Simulation summary

- BaSn3 (Pm-3m), wavelength: 532, thickness: 10: PBE chroma C* 2, share of sunlight that a flat surface absorbs 21 %, transmittance of daylight through a film 10 nm thick 23 %, width of the hyperbolic range of photon energy 0.00 eV, contrast of the reflectance between polarisations at 532 nm 0 points
- BaMg4Cd4 (I4/mmm), wavelength: 800, thickness: 10: PBEsol chroma C* 2, share of sunlight that a flat surface absorbs 22 %, transmittance of daylight through a film 10 nm thick 26 %, width of the hyperbolic range of photon energy 0.00 eV, contrast of the reflectance between polarisations at 800 nm 4 points
- Sr2AlSiC6 (P-6m2), wavelength: 532, thickness: 10: PBEsol chroma C* 15, share of sunlight that a flat surface absorbs 51 %, transmittance of daylight through a film 10 nm thick 48 %, width of the hyperbolic range of photon energy 0.00 eV, contrast of the reflectance between polarisations at 532 nm 11 points
- YIr2 (P63/mmc), wavelength: 633, thickness: 10: r2SCAN chroma C* 3, share of sunlight that a flat surface absorbs 37 %, transmittance of daylight through a film 10 nm thick 15 %, width of the hyperbolic range of photon energy 0.00 eV, contrast of the reflectance between polarisations at 633 nm 1 points
- ScRh6Ir (Fm-3m), wavelength: 633, thickness: 10: PBEsol chroma C* 8, share of sunlight that a flat surface absorbs 21 %, transmittance of daylight through a film 10 nm thick 15 %, width of the hyperbolic range of photon energy 0.00 eV, contrast of the reflectance between polarisations at 633 nm 0 points, mean absorption of a small sphere in water from 400 to 700 nm 10.6 μm² per μm³
- ZrIrBe (Pnma), wavelength: 450, thickness: 10: PBEsol chroma C* 2, share of sunlight that a flat surface absorbs 41 %, transmittance of daylight through a film 10 nm thick 21 %, width of the hyperbolic range of photon energy 0.00 eV, contrast of the reflectance between polarisations at 450 nm 1 points
- Ti4AlSiC2 (P-6m2), wavelength: 532, thickness: 10: PBEsol chroma C* 0.00, share of sunlight that a flat surface absorbs 47 %, transmittance of daylight through a film 10 nm thick 27 %, width of the hyperbolic range of photon energy 0.00 eV, contrast of the reflectance between polarisations at 532 nm 2 points
- Mg5HfAl2B4 (P-6m2), wavelength: 532, thickness: 10: PBEsol chroma C* 8, share of sunlight that a flat surface absorbs 21 %, share of daylight that a film 10 nm thick passes 26 %, width of the hyperbolic range of photon energy 0.00 eV
- Pd2GaAl2 (P-3m1), wavelength: 633, thickness: 10: PBE chroma C* 7, share of sunlight that a flat surface absorbs 41 %, share of daylight that a film 10 nm thick passes 29 %, width of the hyperbolic range of photon energy 0.00 eV
- NbPdZn2 (Fm-3m), wavelength: 633, thickness: 10: r2SCAN chroma C* 10, share of sunlight that a flat surface absorbs 50 %, transmittance of daylight through a film 10 nm thick 23 %, width of the hyperbolic range of photon energy 0.00 eV, contrast of the reflectance between polarisations at 633 nm 0 points, mean absorption of a small sphere in water from 400 to 700 nm 16.0 μm² per μm³
- SrHgTl2 (P4/mmm), wavelength: 532, thickness: 10: PBEsol chroma C* 9, share of sunlight that a flat surface absorbs 17 %, transmittance of daylight through a film 10 nm thick 41 %, width of the hyperbolic range of photon energy 0.00 eV, contrast of the reflectance between polarisations at 532 nm 1 points
- Nb3GeC (Cmcm), wavelength: 633, thickness: 10: PBEsol chroma C* 4, share of sunlight that a flat surface absorbs 42 %, transmittance of daylight through a film 10 nm thick 21 %, width of the hyperbolic range of photon energy 0.00 eV, contrast of the reflectance between polarisations at 633 nm 3 points